Q: What does r2SCAN give for TiRhCoAl (P4mm)?
A: The E<sub>form</sub> is -0.73 eV per atom.